At the r²SCAN level, substitutional Ta on the Si site at the 30° Shockley partial dislocation in cubic Si (No. 227) (Burgers vector 1/6⟨112⟩, line along ⟨110⟩, glide plane (111), core structure: glide set, with its core atoms paired along the line, one defect per 15.4 Å of line) (remark: this method missed its lab check) shows an E$_b$ to the dislocation (E$_b$ > 0 attractive), E$_F$ at midgap, q$_{core}$ = +1, q$_{bulk}$ = 0 of 1.22 eV, a binding energy to the dislocation in charge state +1 (positive = attractive) of 1.45 eV and a binding energy to the dislocation in charge state 0 (positive = attractive) of 1.21 eV.